Crystal; Symmetry; System; measured; Method; Remark; Surface energy γ [J m-2]
InGaAlN3; Cm; (010) surface, 4.9 Å film; -; GGA-PBE; doubtful: it includes the strain energy of another functional's geometry; 1.74
Hf1 N1 Ti1; #65; (010) slab, 11.2 Å thin film; -; RPBE; doubtful: it includes the strain energy of another functional's geometry; 2.40
Ge2 Hf3; #127; (100) slab, 14.2 Å thin film; -; GGA-PBEsol; -; 2.39
NbZrCN; P4/mmm; (110) surface, 9.0 Å film; -; LDA; doubtful: it includes the strain energy of another functional's geometry; 1.77
fluorite CdF2; -; (110) slab, 15.2 Å thin film; -; r2SCAN+D3(BJ); -; 0.82
epsilon-Cu3Sn; #59; (100) slab, 6.4 Å thin film; -; GGA-PBEsol; -; 1.10
thortveitite-type Mg2As2O7; C2/m; (110) surface, 10.2 Å film; -; SevenNet-0+D3(BJ) (machine-learned potential); -; 0.72
ordered CaCl1.5Br0.5; #187; (11-20) slab, 9.4 Å thin film; -; PET-OMAD-S (machine-learned potential); -; 0.12
Pd; -; (111) slab, 15.7 Å thin film; Pd (fcc, Fm-3m): mean surface energy 2.1 J/m²; RPBE; doubtful: it includes the strain energy of another functional's geometry; 1.07
GeSiO4; C2221; (110) surface, 10.0 Å film; -; vdW-DF-cx; doubtful: it includes the strain energy of another functional's geometry; 0.97
Te; #221; (001) slab, 6.4 Å thin film; -; LDA; doubtful: it includes the strain energy of another functional's geometry; 0.40
PtSi2C2Sn; Imm2; (010) surface, 9.7 Å film; -; GGA-PBE; -; 1.34
γ-TiAl; -; (110) slab, 8.0 Å thin film; -; WC; doubtful: it includes the strain energy of another functional's geometry; 1.82
Au2 Cu1; #164; (0001) slab, 19.9 Å thin film; -; GGA-PBE; doubtful: it includes the strain energy of another functional's geometry; 0.52
ordered InP0.5Sb0.5; #156; (11-20) slab, 6.6 Å thin film; -; RPBE; doubtful: it includes the strain energy of another functional's geometry; 0.27
AgAl; R-3m; (11-20) surface, 4.4 Å film; -; optB88-vdW; doubtful: it includes the strain energy of another functional's geometry; 1.05